r²SCAN predicts that TmSbO4 (#14) has a hole mass (at 19° from [101]) of 3.9 m_e, a hole mass (along b) of 4.6 m_e and a hole mass (at 20° from [10−1]) of 7.5 m_e. r2SCAN+U gives Fe2V2O7 (#12) a log moment slope with log volume of 0.03 and a hydrostatic bulk modulus of 115 GPa.